* Ca2AuCu [P4/mmm], neutral Ca vacancy, 32-atom cell: GGA-PBEsol near-Fermi-level density of states (DOS, window half-width ≈ 0.4 eV) 0.619 states/eV per atom
* FeNi$_4$Zn$_3$ [P4/mmm, No. 123], $\mathrm{Pt_{Ni}}$ center (next to 4 Ni and 8 Zn), x_Pt = 6.25%: GAM near-Fermi-level density of states (DOS, window half-width ≈ 0.4 eV) 0.524 states/eV per atom, spin polarisation near the Fermi level -34.22 %, total magnetic moment per cell 14.77 Bohr magnetons, largest atomic spin magnetic moment 2.947 Bohr magnetons
* Ta2NbN3 [Amm2], neutral Ta-on-Nb antisite, 30-atom cell: GGA-PBEsol near-Fermi-level density of states (DOS, window half-width ≈ 0.4 eV) 0.106 states/eV per atom
* Pt$_4$Ag$_5$ [I4/mmm, No. 139], $\mathrm{Zn_{Pt}}$ center, 1-in-12 replacement: HISS near-Fermi-level density of states (DOS, window half-width ≈ 0.4 eV) 0.309 states/eV per atom
* ordered Hf$_{0.5}$Ti$_{0.5}$Rh$_3$ [P4/mmm, No. 123], $\mathrm{Na_{Hf}}$ center, 1-in-4 replacement: GGA-PBEsol near-Fermi-level density of states (DOS, window half-width ≈ 0.4 eV) 0.928 states/eV per atom
* SrMg$_{11}$Pt [C2/m, No. 12], $\mathrm{Ba_{Sr}}$ center, 1-in-4 replacement: OFR2 near-Fermi-level density of states (DOS, window half-width ≈ 0.4 eV) 0.496 states/eV per atom
* CaW2B6 [Immm], Al substituting for B (8-fold site), 1 in 18: GGA-PBEsol near-Fermi-level density of states (DOS, window half-width ≈ 0.4 eV) 0.295 states/eV per atom
* Ni$_3$Cu$_3$Sn$_2$ [Pmmm, No. 47], $\mathrm{Au_{Cu}}$ center (next to 2 Cu, 6 Ni and 4 Sn), 1-in-12 replacement: r²SCAN near-Fermi-level density of states (DOS, window half-width ≈ 0.4 eV) 0.505 states/eV per atom
* Sr$_2$RhNi$_3$Sb$_4$ [C222, No. 21]: optB88-vdW near-Fermi-level density of states (DOS, window half-width ≈ 0.4 eV) 0.637 states/eV per atom
* Nb5GaSb2 [C2/c], neutral Nb-on-Sb antisite, 32-atom cell: GGA-PBEsol near-Fermi-level density of states (DOS, window half-width ≈ 0.4 eV) 0.654 states/eV per atom
* Mg3Y4Ga [P4/mmm], In substituting for Mg (next to 6 Mg and 8 Y), 1 in 12: GGA-PBEsol near-Fermi-level density of states (DOS, window half-width ≈ 0.4 eV) 0.874 states/eV per atom
* Zr$_3$Ti$_4$NiSi$_8$ [Pm, No. 6], $\mathrm{v_{Ti}}$ (q = 0) center (7-fold site), 32-atom supercell: r²SCAN near-Fermi-level density of states (DOS, window half-width ≈ 0.4 eV) 0.493 states/eV per atom
* Au$_{15}$AgIn$_4$ [P4/mmm, No. 123], $\mathrm{Al_{In}}$ center (site 2 of 2), 1-in-8 replacement: r²SCAN near-Fermi-level density of states (DOS, window half-width ≈ 0.4 eV) 0.309 states/eV per atom
* Sr$_2$YRh$_4$Sb$_3$ [P-4m2, No. 115], $\mathrm{Sb_{i}}$ (q = 0) center, 30-atom supercell: MS0 near-Fermi-level density of states (DOS, window half-width ≈ 0.4 eV) 0.578 states/eV per atom
* Ti$_6$Pt$_7$Al$_{16}$ [Fm-3m, No. 225], $\mathrm{Zr_{Ti}}$ center, 1-in-6 replacement: rMS-RPBEl near-Fermi-level density of states (DOS, window half-width ≈ 0.4 eV) 0.300 states/eV per atom
* ordered LaNiGe$_{0.5}$Si$_{0.5}$ [P-6m2, No. 187], $\mathrm{Pt_{Ni}}$ center (next to 3 Ge), 1-in-8 replacement: r²SCAN near-Fermi-level density of states (DOS, window half-width ≈ 0.4 eV) 0.846 states/eV per atom
* Pd$_{15}$AgSn$_4$ [P4/mmm, No. 123], $\mathrm{v_{Pd}}$ (q = 0) center (site 4 of 6), 40-atom supercell: r²SCAN near-Fermi-level density of states (DOS, window half-width ≈ 0.4 eV) 0.607 states/eV per atom
* Co$_2$InSn$_2$Pb [Cmmm, No. 65]: LDA near-Fermi-level density of states (DOS, window half-width ≈ 0.4 eV) 0.786 states/eV per atom
* Co5Pt7 [Cm], neutral H interstitial, 36-atom cell: EV93 near-Fermi-level density of states (DOS, window half-width ≈ 0.4 eV) 0.995 states/eV per atom, spin polarisation near the Fermi level -48.45 %, total magnetic moment per cell 34.7 Bohr magnetons, largest atomic spin magnetic moment 1.946 Bohr magnetons
* ordered Mg$_{1.5}$Zn$_{1.5}$La [R3m, No. 160], $\mathrm{Ga_{Zn}}$ center (site 1 of 3), 1-in-12 replacement: GGA-PBEsol near-Fermi-level density of states (DOS, window half-width ≈ 0.4 eV) 0.450 states/eV per atom
* CaSc$_2$Cu$_9$ [C2/m, No. 12], $\mathrm{Sc_{Cu}}$ (q = 0) center (site 3 of 3), 36-atom supercell: OFR2 (remark: doubtful: the k-mesh, or the interpolation on it, may be too coarse) near-Fermi-level density of states (DOS, window half-width ≈ 0.4 eV) 0.609 states/eV per atom
* HfTi3Al2C2 [P3m1], neutral C interstitial, 32-atom cell: HSE near-Fermi-level density of states (DOS, window half-width ≈ 0.4 eV) 0.317 states/eV per atom
* YCoSb$_2$ [P4/nmm, No. 129], $\mathrm{v_{Co}}$ (q = 0) center, 32-atom supercell: HSE03 near-Fermi-level density of states (DOS, window half-width ≈ 0.4 eV) 0.338 states/eV per atom, spin polarisation near the Fermi level -22.07 %, total magnetic moment per cell 11.91 Bohr magnetons, largest atomic spin magnetic moment 1.764 Bohr magnetons
* La$_3$Ru$_2$ [R-3c, No. 167], $\mathrm{H_{i}}$ (q = 0) center, 30-atom supercell: HSE (remark: doubtful: the cells may differ in a second way, such as a distortion that only some of them made, so their differences needn't come from the stated change) near-Fermi-level density of states (DOS, window half-width ≈ 0.4 eV) 0.429 states/eV per atom